DFT results

* cubic TiPtGe(110) grown on tetragonal BaTiO3(100): r²SCAN+rVV10 work of separation 1.82 J/m², shortest distance across 1.99 Å, interface dipole 0.345 eV
* orthorhombic Pd2B(101) grown on high-temperature hexagonal BaAl2O4(10-10): r²SCAN+rVV10 (remark: this method failed a lab check: work of separation) work of separation 1.43 J/m²
* Fm-3m Mg2Sn(111) on F-43m InP(110): r²SCAN+rVV10 work of separation 0.816 J/m², shortest distance across 2.47 Å, interface dipole -1.28 eV
* tetragonal Zr3GeO8(001) grown on orthorhombic ScAlN2(010) [wurtzite (10-10)]: r²SCAN+rVV10 work of separation 2.06 J/m², shortest distance across 2.05 Å, interface dipole 2.06 eV